Q: What does a mean-field microkinetic model on rev-vdW-DF2 (worse than guessing on published processes) give for thermal ALD of Ni2Al3 on Al-terminated Ni2Al3(10-11) from Ni(PF3)4, then Al(N(CH3)2)3, then H2 (doses: 10 Pa for 2 s then 100 Pa for 10 s then 100 Pa for 10 s, with 5 s purges) (remark: this model missed its lab check; no growth of Ni2Al3, with solid AlN favoured; that may be false, as this functional puts deposition too far uphill)?
A: The net areal density of Al atoms added per cycle at 100 °C is 0.00 atoms/nm² and the net areal density of Ni atoms added per cycle at 100 °C is 0.00 atoms/nm².

Task: estimate the result of a mean-field microkinetic model on optB88-vdW//rev-vdW-DF2 (worse than guessing on published processes) for thermal ALD of CuAl2 on Al/Cu-terminated θ-CuAl2(101) from Cu(acac)2, then Al(N(CH3)2)3, then H2 (doses: 10 Pa for 2 s then 100 Pa for 10 s then 100 Pa for 10 s, with 5 s purges, acac: acetylacetonate) (remark: this model missed its lab check; growth from the precursor alone may be false; the precursor already loosens a ligand as it lands; the model has no sink for the precursor's carbon, so any that stays limits growth; saturation is unsure, as dense layers rebuild the surface; no growth of CuAl2, with solid C favoured; that may be false, as this functional puts deposition too far uphill; the co-reactant alone keeps depositing its own metal; not yet steady).
Answer: net areal density of Al atoms added per cycle at 300 °C 0.00 atoms/nm² and net areal density of Cu atoms added per cycle at 300 °C 0.011 atoms/nm²